polar orthorhombic (Pca21) ZrO2 with N on 3.12% of the anion sites and H on 3.12% of the anion sites, stress-free, Zr32O60N2H2 cell | PBEsol (remark: not checked against measurements) | ⟨ε∞⟩ 5.67
amorphous ternary oxide containing indium and zinc in a mole ratio of 1 to 3, H atom (neighbours Zn at 1.74 Å (which has 5 O), Zn at 1.84 Å (4 O); nearest O at 2.30 and 2.35 Å) with the most spin in its sphere at interstitial H (charge 0; as H on metal; nearest metals Zn at 1.7 Å, Zn at 1.8 Å, Zn at 2.8 Å, Zn at 2.9 Å and In at 2.9 Å) | LAK on r²SCAN geometries (remark: a learned potential made the glass; the structure isn't a minimum in HSE06; this form is never the stable one in HSE06) | A_iso(¹H) 754 MHz | ¹H hyperfine coupling tensor principal component (smallest in magnitude) 752 MHz | A_mid(¹H) (hyperfine principal value of intermediate magnitude) 754 MHz | principal hyperfine parameter Aii of ¹H (largest in magnitude) 757 MHz
the gas-phase silylation Pt(CH3)3Cp + Si2H6 → Pt(SiH3)(CH3)2Cp + SiH3CH3 | ωB97M-V//ωB97X-D3(BJ) (remark: not checked against measurements; part of the path wasn't followed, so the barrier may be higher) | 298 K activation enthalpy for the singlet channel measured from the separated-reactant asymptote 136.8 kJ mol⁻¹
gallium nitride, Ca_Ga defect, charge -1, no free-carrier scattering, 1e20 defects/cm³, averaged over directions | PBEsol (partly with r²SCAN force constants) + T-matrix and Boltzmann transport (remark: the same calculation in r2SCAN missed its lab check on dopants that give free carriers; the defect's scattering is probably a little low) | κL (300 K, boundary MFP 20 nm) 17.5 W m-1 K-1 | κL (300 K, boundary MFP 100 nm) 41.6 W m-1 K-1 | κL (300 K, boundary MFP 1000 nm) 78.8 W m-1 K-1
2H-molybdenum disulfide in #194, (N_S–Ta_Mo) defect complex, 2H polytype, at the measured lattice, charge 0, Cs symmetry, local vibrational mode: the 2nd highest of 4 | r2SCAN | change in harmonic vibrational frequency on ¹⁵N labelling of the ¹⁴N atom of the defect -18.1 cm^-1
amorphous InGaZnO4 with 6.9 OH per nm², etch step *In + *OH + HF(g) + H2O(g) → *In-F + H2O(g) + H2O(g) (HF turning OH into H2O, with H2O as the proton's relay, with its F going to In), 1.16 nm² cell | r²SCAN+rVV10 (remark: not checked against measurements; a barrierless path may exist; a higher saddle may lie on the way; one patch of a glass that a learned potential made; the saddle covers only a later part of the step; the surface is metastable, as it has a lower form) | intrinsic activation energy (relative to the adsorbed reactant) 0.15 eV | energy of the transition state relative to the isolated reactants -1.59 eV | overall barrier including desorption (largest rise from any state to a later one) 1.33 eV
a Ga dangling bond (backed by two As and one O) near the interface of Al2O3 on cation-terminated In0.5Ga0.5As(001), 0.3 Å into the In0.5Ga0.5As from interface 2, the lower cation-terminated (001) face of In0.5Ga0.5As against Al2O3 | HSE06 (remark: one site in one model; one charge is only metastable; its depth differs with its charge; this method failed its lab check on Si and SiC; includes rebonding) | optical (vertical) defect level for charge -1 → 0, referenced to the valence band edge of In₀.₅Ga₀.₅As -0.06 eV | lattice relaxation energy following the vertical -1 → 0 transition 0.97 eV | configuration-coordinate difference ΔQ between the 0 and -1 charge states 16.7 amu^½ Å
monoclinic HfO2 in P21/c, Cu on Hf's site, charge -1, spin 1, about C1 symmetry, nucleus: O with 3 Hf at 2.13 to 2.22 Å and 1 Cu at 2.15 Å, 2.15 Å from the atom with the most spin | HSE06 (remark: the ground state is unsure) | smallest-magnitude principal value of the ¹⁷O hyperfine tensor -8.25 MHz | ¹⁷O HFC principal value Aii (second largest in magnitude) -9.35 MHz | largest-magnitude principal value of the ¹⁷O hyperfine tensor -35.3 MHz | core-polarization contribution to the ¹⁷O isotropic hyperfine coupling constant 7.34 MHz
Ti(CH₃NCH₂) adsorbate on the silicon-terminated (111) face of TiSi₂ in the C54 structure | RPBE//rev-vdW-DF2 (remark: the same calculation in rev-vdW-DF2 missed its lab check) | formation energy ΔEf with respect to solid titanium and gaseous CH₄, NH₃ and H₂ 1.83 eV
gaseous MoCl3(NCMe)2, name: bis(acetonitrile)trichloromolybdenum | B2GP-PLYP-D3(BJ)//ωB97X-D3(BJ) | E_elec(S = 1/2) − E_elec(S = 3/2) 0.11 eV
amorphous 1:3:2 indium-gallium-zinc oxide, Ga atom (neighbours O at 1.84, 1.84 and 1.89 Å; H at 1.97 Å; nearest metal Ga at 2.85 Å; 1.79 Å from the defect) at an O vacancy holding one H (charge 0; as H on metal; the missing O was bonded to 3 Ga; nearest metals Ga at 1.8 Å, Ga at 1.8 Å, Ga at 2.0 Å, Ga at 3.5 Å and Zn at 3.5 Å) | HSE06 on r²SCAN geometries (remark: not checked against measurements; a learned potential made the glass; it may ionize in a larger cell; this method's Ga and In couplings were 30 to 70% too small in two measured radicals; the isotropic part lacks core polarization; this form is never the stable one in HSE06) | ⁶⁹Ga isotropic hyperfine coupling constant 668 MHz | smallest-magnitude principal value of the ⁶⁹Ga hyperfine tensor 634 MHz | ⁶⁹Ga HFC tensor principal value of intermediate magnitude 639 MHz | ⁶⁹Ga hyperfine principal value (largest in magnitude) 729 MHz
reaction TiOF₂(g) + e⁻ → TiOF⁺(g) + F⁻(g) + e⁻ | B2GP-PLYP-D3(BJ)//ωB97X-D3(BJ) (remark: not checked against measurements) | thermochemical threshold at 0 K 10.69 eV
gas-phase dissociation Si(SiMe3)F3 → SiF3 + SiMe3 | r²SCAN-D4//ωB97X-D3(BJ) (remark: not checked against measurements) | BDE(0 K) 3.47 eV
gaseous IrF(CO)3, name: tricarbonylfluoroiridium | ωB97M-V without VV10//ωB97X-D3(BJ) | μ 2.31 D
gaseous ZrH2Cl⁻, triplet, anion of: chlorodihydridozirconium | B2GP-PLYP-D3(BJ)//ωB97X-D3(BJ) (remark: the singlet is spin-contaminated, so the true gap may differ much; a ground state's spin is unsure) | electronic energy of the singlet state with respect to the triplet state 0.07 eV
cluster of 3 Al atoms on a single layer of 1T-PtSe₂, lowest flat-lying form | r²SCAN+rVV10 (remark: the flat form isn't level) | shortest Al-Al distance in the cluster 2.69 Å | d_min(Se_surf) 2.53 Å | Bader net charge on the supported cluster (positive = electron-deficient) 2.65 e | cluster-projected net spin moment, Hirshfeld scheme 0.0 Bohr magnetons | adhesion energy from a single-point free-cluster reference at the supported geometry (positive if bound) 3.26 eV